At the r2SCAN level, Mg5Ag5Ga2 (C2/m) shows an interband ε2 (3 eV) of 8.1 and an interband ε2 (5 eV) of 2.2.
At the r2SCAN level, TiFe4Sn (F-43m) shows an interband ε2 (0.5 eV) of 102, an interband ε2 (0.75 eV) of 55, an interband ε2 (1 eV) of 37, an interband ε2 (1.25 eV) of 28, an interband ε2 (1.5 eV) of 31 and an interband ε2 (2 eV) of 22.
According to r2SCAN, La4MgZn2Al (R-3m) has an interband ε2 (0.5 eV) of 29, an interband ε2 (0.75 eV) of 23, an interband ε2 (1 eV) of 33, an interband ε2 (1.25 eV) of 34, an interband ε2 (1.5 eV) of 30 and an interband ε2 (2 eV) of 23.
At the r2SCAN level, Ba2Au3Ga6 (P-62m) shows an interband ε2 (0.5 eV) of 76, an interband ε2 (0.75 eV) of 62, an interband ε2 (1 eV) of 52, an interband ε2 (1.25 eV) of 33, an interband ε2 (1.5 eV) of 21 and an interband ε2 (2 eV) of 16.